Computed values

[r²SCAN] ZB indium phosphide, In-site Si neighboring a P vacancy, charge +1, Cs symmetry, atom: the defect's Si, with 3 P as neighbours: Einstein frequency along the stiffest axis (all other atoms fixed) = 339 cm-1, Einstein wavenumber along the intermediate principal axis (all other atoms fixed) = 338 cm-1, lowest principal Einstein frequency of the atom with the rest of the lattice held fixed = 210 cm-1
[r²SCAN] α-alumina (space group No. 167), interstitial O neighboring interstitial O, charge +2, C1 symmetry, atom: the defect's O with the longer distance to its nearest O, with 1 O and 2 Al as neighbours: Einstein frequency along the stiffest axis (all other atoms fixed) = 832 cm-1, Einstein wavenumber along the intermediate principal axis (all other atoms fixed) = 699 cm-1, lowest principal Einstein frequency of the atom with the rest of the lattice held fixed = 375 cm-1
[PBEsol] h-boron nitride (space group No. 194), N-site C neighboring B-site Mg, at the measured lattice, charge 0, C1 symmetry, atom: the defect's C, with 2 B and 1 Mg as neighbours: Einstein frequency along the stiffest axis (all other atoms fixed) = 1084 cm-1
[r²SCAN] A-type lanthanum oxide, La-site Al, charge +1, C1 but nearly Cs symmetry, atom: the defect's Al, with 4 O as neighbours: Einstein frequency along the stiffest axis (all other atoms fixed) = 502 cm-1, Einstein wavenumber along the intermediate principal axis (all other atoms fixed) = 489 cm-1, lowest principal Einstein frequency of the atom with the rest of the lattice held fixed = 451 cm-1
[r²SCAN] wurtzite gallium nitride, Ga-site Si neighboring interstitial N, charge +1, Cs symmetry, atom: the defect's Si, with 4 N as neighbours: Einstein frequency along the stiffest axis (all other atoms fixed) = 613 cm-1, Einstein wavenumber along the intermediate principal axis (all other atoms fixed) = 565 cm-1, lowest principal Einstein frequency of the atom with the rest of the lattice held fixed = 500 cm-1
[RPBE at r2SCAN's lattice] wurtzite aluminum nitride, N-site S neighboring Al-site Si, charge 0, C1 but nearly Cs symmetry, atom: the defect's Si, with 3 N, 2 Al and 1 S as neighbours: Einstein frequency along the stiffest axis (all other atoms fixed) = 512 cm-1
[PBEsol at r2SCAN's lattice] 4H-silicon carbide (space group No. 186), C-site Cl neighboring Si-site Sc, 4H polytype, charge -1, C1 symmetry, atom: the defect's Cl, with 3 Si and 1 Sc as neighbours: Einstein frequency along the stiffest axis (all other atoms fixed) = 341 cm-1
[r²SCAN] HfZrO4 (HZO) (space group No. 7), Zr-site Al neighboring O-site C, polar orthorhombic phase, Hf and Zr in alternate (001) planes, charge +3, at a 3-fold site of O, C1 symmetry, atom: the defect's Al, with 4 O, 1 C, 1 Hf and 1 Zr as neighbours: Einstein frequency along the stiffest axis (all other atoms fixed) = 552 cm-1, Einstein wavenumber along the intermediate principal axis (all other atoms fixed) = 495 cm-1, lowest principal Einstein frequency of the atom with the rest of the lattice held fixed = 373 cm-1
[PBEsol at r2SCAN's lattice] beta-gallium oxide, Ga-site Hf neighboring interstitial O, charge +1, at a 6-fold site of Ga and a 3-fold site of O, C1 symmetry, atom: the defect's O, with 1 O, 1 Ga and 1 Hf as neighbours: Einstein frequency along the stiffest axis (all other atoms fixed) = 522 cm-1
[r²SCAN] HfO2 (hafnium oxide) (space group No. 29), O-site C neighboring Hf-site Zr, charge -2, at a 4-fold site of O, C1 symmetry, atom: the defect's C, with 3 Hf and 1 Zr as neighbours: Einstein frequency along the stiffest axis (all other atoms fixed) = 808 cm-1, Einstein wavenumber along the intermediate principal axis (all other atoms fixed) = 705 cm-1, lowest principal Einstein frequency of the atom with the rest of the lattice held fixed = 663 cm-1
[r²SCAN] diamond-cubic Ge (space group Fd-3m), B on Ge's site next to N on Ge's site, at the measured lattice, charge 0, C3v symmetry, atom: the defect's B, with 3 Ge as neighbours: Einstein frequency along the stiffest axis (all other atoms fixed) = 594 cm-1, Einstein wavenumber along the intermediate principal axis (all other atoms fixed) = 594 cm-1, lowest principal Einstein frequency of the atom with the rest of the lattice held fixed = 338 cm-1
[RPBE at r2SCAN's lattice] sinoite (disilicon dinitride oxide), Si-site Al neighboring Si-site P, charge 0, C1 symmetry, atom: the defect's P, with 1 O and 3 N as neighbours: Einstein frequency along the stiffest axis (all other atoms fixed) = 725 cm-1